Simulation summary

At the PBEsol level, the Y-Ni-Cu-Zn compound YNiCuZn in R3m shows an average volume per atom of 16.4 Å^3/atom.

According to HSE06, Ga4PAsSb2 in Amm2 (at 0.5 GPa) has an average volume per atom of 24.9 Å^3/atom.